Simulation summary

At the HSE06 ΔSCF on r2SCAN+rVV10 geometries level, an O atom (in C5H7O2; bonded to C, and to Si of the surface; O-C 1.30 Å, O-surface Si 1.74 Å) of reacted acetylacetone (enol) (split into C5H7O2 (on Si) and H (on O)) on surface of dried amorphous SiO₂, with exposed Si atoms under strain and 1.4 free OH per square nanometre (0.69 nm⁻² coverage) (remark: not checked against measurements; one small patch, and a learned potential made the glass; the surface is metastable, as it has a lower form; other products may be lower) shows a ΔEB(O 1s) vs. C-bound O in Hacac(g) of 1.97 eV. According to HSE06 ΔSCF on r2SCAN geometries, an O atom (of a hydroxyl; neighbours Zn at 2.03 Å (which has 5 O), In at 2.14 Å (3 O); H at 0.977 Å; 0.98 Å from the defect) at interstitial H (charge -1; as a hydroxyl; nearest metals Zn at 2.5 Å, Ga at 2.5 Å, In at 2.6 Å, In at 2.7 Å and Zn at 3.0 Å) in amorphous InGaZnO₄ with a low mass density of 5.24 g cm⁻³ (remark: a learned potential made the glass; metals trap two of the electrons, and in HSE06 such forms are almost never as stable as charge +1; includes a lasting rearrangement of the glass; without the cell's charged background, about 0.2 eV higher per unit of positive charge) has an O 1s core-level shift (CLS) from the mean O binding energy in the pristine film of 0.80 eV. According to PBEsol ΔSCF on HSE06 geometries, an O atom (bonded to 1 Si at 1.72 Å and 2 Al at 1.83 to 1.85 Å; 4.2 Å from the defect's centre; 1.3 Å into the amorphous Al2O3 from the interface) at an O vacancy with added F (charge -1; 1.1 Å into the amorphous Al2O3 from the interface) in a stack of a-Al₂O₃-coated a-SiO₂ (remark: atoms' shifts narrowly missed their lab check; one small model of the interface; atoms move off their sites) has a ΔBE(O 1s) vs. the interior mean of defect-free amorphous Al₂O₃ of -0.45 eV, an initial-state term of the O 1s XPS chemical shift, measured from the mean peak position within the amorphous Al₂O₃ layer of the model without the defect of -0.43 eV and a core-hole screening part of the oxygen 1s XPS peak shift from the mean position inside the defect-free amorphous Al₂O₃ layer of -0.02 eV. According to LAK ΔSCF on r2SCAN geometries, an O atom (neighbours Ga at 1.87 Å (which has 4 O), Ga at 1.88 Å (4 O), Zn at 2.16 Å (5 O); 1.51 Å from the defect) at an O vacancy (charge +2; the missing O was bonded to 2 In, 1 Ga and 1 Zn; nearest metals Zn at 1.9 Å, Ga at 2.0 Å, In at 2.4 Å, In at 2.6 Å and Ga at 3.3 Å) in amorphous In-Ga-Zn oxide (In:Ga:Zn = 2:1:2) (remark: not checked against measurements; a learned potential made the glass; without the cell's charged background, about 0.2 eV higher per unit of positive charge) has an O 1s core-level shift (CLS) from the mean O binding energy in the pristine film of 0.74 eV. At the r2SCAN ΔSCF on HSE06 geometries level, an O atom (bonded to 3 Hf at 2.02 to 2.09 Å; 2.9 Å from the defect's centre; 3.2 Å into the monoclinic HfO2 from the interface) at an O vacancy with added 2 H (charge -2; 1.2 Å into the monoclinic HfO2 from the interface) in a stack of HfO₂ (monoclinic, (001) orientation) on SiO₂ (amorphous) (remark: atoms' shifts narrowly missed their lab check; one small model of the interface) shows an O 1s core-level shift (CLS) referenced to the same atom in the defect-free cell of -0.57 eV. At the HSE06 ΔSCF on r2SCAN geometries level, an O atom (of a hydroxyl; neighbours Zn at 2.05 Å (which has 4 O), In at 2.16 Å (6 O), In at 2.16 Å (6 O); H at 1.015 Å; 1.01 Å from the defect) at interstitial H (charge +1; as a hydroxyl; nearest metals Zn at 2.2 Å, Zn at 2.3 Å, In at 2.7 Å, In at 2.7 Å and In at 2.8 Å) in In-Ga-Zn oxide (amorphous, 4:1:1 metal atomic ratio) (remark: a learned potential made the glass; includes a lasting rearrangement of the glass; without the cell's charged background, about 0.2 eV higher per unit of positive charge) shows an O 1s core-level shift (CLS) from the mean O binding energy in the pristine film of 1.21 eV. At the PBEsol ΔSCF on r2SCAN geometries level, the (O_S–P_S) defect complex in 2H-moly disulfide (2H polytype, at the measured lattice, charge -1, atom: O with 3 Mo at 2.06 Å, part of the defect) (remark: such values missed their lab check) shows an O 1s core-level binding energy shift relative to substitutional O on the S site in charge state 0 of -0.46 eV. According to r2SCAN ΔSCF on HSE06 geometries, an O atom (bonded to 2 Si at 1.65 to 1.66 Å with an angle of 142°; 0.3 Å into the Si from the interface) in a stack of SiO2 on Si(001) under 1.5% biaxial tension (remark: atoms' shifts narrowly missed their lab check; one small model of the interface; includes this model's interface dipole) has an O 1s core-level shift with respect to the mean binding energy in the a-SiO₂ interior of -1.35 eV. At the r2SCAN ΔSCF on r2SCAN+rVV10 geometries level, an O atom (in C5HF6O2; bonded to C, and to Ga of the surface) of reacted hexafluoroacetylacetone (enol) (split into C5HF6O2 (on Ga and O) and H (on O)) on clean (010) surface of β-Ga₂O₃ (0.73 nm⁻² coverage) (remark: not checked against measurements; the surface is metastable, as it has a lower form; other products may be lower) shows a core-level O 1s binding-energy shift (relative to O bonded to C in gaseous Hhfac) of -1.46 eV, an initial-state part of the O 1s shift (relative to O bonded to C in gaseous Hhfac) of -0.49 eV and a final-state (screening) part of the O 1s shift (relative to O bonded to C in gaseous Hhfac) of -0.97 eV. At the LAK ΔSCF on r2SCAN geometries level, an O atom (neighbours Zn at 1.96 Å (which has 4 O), Zn at 1.99 Å (4 O), In at 2.05 Å (5 O); 3.53 Å from the defect) at an O vacancy (charge 0; the missing O was bonded to 2 In and 1 Ga; nearest metals Ga at 1.5 Å, In at 1.8 Å, Zn at 3.2 Å, In at 3.3 Å and Zn at 3.4 Å) in In-Ga-Zn oxide (amorphous, 5:1:6 metal atomic ratio) (remark: not checked against measurements; a learned potential made the glass; includes a lasting rearrangement of the glass) shows an O 1s core-level shift (CLS) from the mean O binding energy in the pristine film of -0.36 eV.